[PBEsol] monoclinic Cd₆S₃Se₂Te (space group Cm): a = 15.74 Å, lattice parameter b = 4.269 Å, unit-cell parameter c = 10.14 Å, ρ = 5.336 g/cm³, average nearest-neighbor distance = 2.569 Å, conventional unit cell angle β = 105.4 °
[PBE] monoclinic Mg₄Cr₂Ag₃ (space group C2/m): a = 9.797 Å, lattice parameter b = 5.589 Å, unit-cell parameter c = 12.95 Å, conventional unit cell angle β = 102.4 °
[r2SCAN] trigonal Ga₅InN₆ (space group P3m1), -0.5% biaxial strain in the (0001) plane: a = 3.221 Å, unit-cell parameter c = 15.95 Å, ρ = 6.341 g/cm³, average nearest-neighbor distance = 1.955 Å, distance from nitrogen to the closest atom in its first coordination shell = 1.921 Å, maximum distance from N to its first-shell neighbors = 2.175 Å
[PBE] InCuH2O2 (space group P-4m2), at 6 GPa: a = 4.739 Å, unit-cell parameter c = 2.784 Å, ρ = 5.639 g/cm³, average nearest-neighbor distance = 1.449 Å, distance from indium to the closest atom in its first coordination shell = 2.376 Å, maximum distance from In to its first-shell neighbors = 2.871 Å
[PBE] orthorhombic DyZrV₂Ga₂ (space group Amm2): a = 8.869 Å, lattice parameter b = 5.376 Å, unit-cell parameter c = 9.131 Å
[PBEsol] rhombohedral InGaAl₂O₆ (space group R3), at 7.5 GPa: a = 4.959 Å, unit-cell parameter c = 13.37 Å, ρ = 5.851 g/cm³, average nearest-neighbor distance = 1.892 Å, distance from oxygen to the closest atom in its first coordination shell = 1.849 Å, maximum distance from O to its first-shell neighbors = 2.096 Å
[PBE+U] orthorhombic Na₂CrGeO₅ (space group P2₁2₁2): a = 6.496 Å, lattice parameter b = 6.818 Å, unit-cell parameter c = 5.252 Å
[PBEsol] WC-type tungsten mononitride, -0.75% biaxial strain in the (0001) plane: a = 2.826 Å, unit-cell parameter c = 2.896 Å, ρ = 16.41 g/cm³, average nearest-neighbor distance = 2.181 Å, distance from tungsten to the closest atom in its first coordination shell = 2.181 Å, maximum distance from W to its first-shell neighbors = 2.181 Å [lab value: unstrained WN (hexagonal, P-6m2): density 15940 kg/m³; unstrained WN (simple hexagonal, P-6m2): a = 2.893, c = 2.826 Å (298 K)]